DFT results

| compound | symmetry | system | method | remark | defect formation enthalpy ΔHf [eV] |
|---|---|---|---|---|---|
| BaSrCu2S2F2 | P4mm | neutral vacancy on the fluorine sublattice (V_F), 32 atoms per supercell, pure elements as reference | DFT (PBEsol) | - | 6.19 |
| TiFeSi | P-62m | neutral silicon-on-titanium antisite (Si_Ti), 27 atoms per supercell, pure elements as reference | DFT (PBEsol) | - | 1.94 |
| In5AlP3As3 | P1 | neutral vacancy on the indium sublattice (V_In) (site 3 of 5), 24 atoms per supercell, pure elements as reference | TM | doubtful: it includes the strain energy of another functional's geometry | 3.67 |
| Co6BGe2 | P-62m | neutral cobalt-on-germanium antisite (Co_Ge), 27 atoms per supercell, pure elements as reference | MACE-MPA-0 (machine-learned potential) | - | 0.73 |
| Cd3ZnSe4 | Amm2 | neutral Zn vacancy, 32-atom cell, from the pure elements | DFT (PBEsol) | - | 3.21 |
| NaSc2BiO6 | R3 | neutral vacancy on the oxygen sublattice (V_O) (4-fold site), 40 atoms per supercell, pure elements as reference | DFT (PBEsol) | - | 2.14 |
| Ba2Cu2HfS5 | C2/m | neutral vacancy on the sulfur sublattice (V_S) (next to 1 Cu), 30 atoms per supercell, pure elements as reference | r²SCAN+D3(BJ) | - | 4.12 |
| Y4Sc3InN8 | R3m | neutral vacancy on the nitrogen sublattice (V_N) (site 1 of 8), 48 atoms per supercell, pure elements as reference | MACE-MPA-0 (machine-learned potential) | - | 1.72 |
| PdNi3Se6 | R3 | neutral Pd interstitial, 30-atom cell, from the pure elements | TM | doubtful: it includes the strain energy of another functional's geometry | -0.10 |
| ordered Ca4As2.5P0.5 | I-4 | neutral vacancy on the calcium sublattice (V_Ca) (site 2 of 2), 28 atoms per supercell, pure elements as reference | WC | doubtful: it includes the strain energy of another functional's geometry | 3.24 |
| Ca2PdZn3Al4 | P-4m2 | neutral vacancy on the calcium sublattice (V_Ca), 30 atoms per supercell, pure elements as reference | DFT (r2SCAN) | doubtful | 3.28 |
| Ru4Zn2SnGe | P4/mmm | neutral germanium-on-zinc antisite (Ge_Zn) (8-fold site), 32 atoms per supercell, pure elements as reference | DFT (r2SCAN) | - | -0.68 |
| CaPd3Bi | Imma | neutral bismuth-on-calcium antisite (Bi_Ca), 30 atoms per supercell, pure elements as reference | hybrid DFT (HSE06) | doubtful: it includes the strain energy of another functional's geometry | 1.60 |
| AuCu5 | Cmmm | neutral vacancy on the copper sublattice (V_Cu) (site 2 of 3), Au-rich limit, 36-atom supercell | DFT (r2SCAN) | - | 0.95 |
| MgAg2Ga5 | Pbam | neutral vacancy on the magnesium sublattice (V_Mg), 32 atoms per supercell, pure elements as reference | MACE-MPA-0 (machine-learned potential) | - | 0.55 |
| RuCu3Zn4 | P4/mmm | neutral copper-on-ruthenium antisite (Cu_Ru), 32 atoms per supercell, pure elements as reference | DFT (PBEsol) | - | 0.04 |
| Ti2AlN | R3m | neutral vacancy on the titanium sublattice (V_Ti) (site 1 of 2), 28 atoms per supercell, pure elements as reference | optB88-vdW | doubtful: it includes the strain energy of another functional's geometry | 3.50 |
| ScRh6As4 | P-6m2 | neutral vacancy on the arsenic sublattice (V_As) (9-fold site), 33 atoms per supercell, pure elements as reference | SCAN | doubtful: it includes the strain energy of another functional's geometry | 2.98 |
| ScZnSn | Pnma | neutral zinc-on-tin antisite (Zn_Sn), 24 atoms per supercell, pure elements as reference | MACE-MPA-0 (machine-learned potential) | - | -0.03 |
| CrAl | Fd-3m | neutral vacancy on the chromium sublattice (V_Cr), Cr-rich limit, 32-atom supercell | SevenNet-0 (machine-learned potential) | - | 1.14 |
| Nb2CrMn | P4/mmm | neutral vacancy on the manganese sublattice (V_Mn), 32 atoms per supercell, pure elements as reference | r²SCAN+rVV10 | - | 2.13 |
| Ni9ZnSi2 | P4/mmm | neutral vacancy on the zinc sublattice (V_Zn), 48 atoms per supercell, pure elements as reference | optPBE-vdW | doubtful: it includes the strain energy of another functional's geometry | 1.87 |
| YAu2Al3 | P6/mmm | neutral gold self-interstitial (Au_i), 54 atoms per supercell, pure elements as reference | MACE-MPA-0 (machine-learned potential) | - | -0.21 |
| ZrNbSb | Pnma | neutral vacancy on the zirconium sublattice (V_Zr), 24 atoms per supercell, pure elements as reference | SOGGA11 | doubtful: it includes the strain energy of another functional's geometry | 2.18 |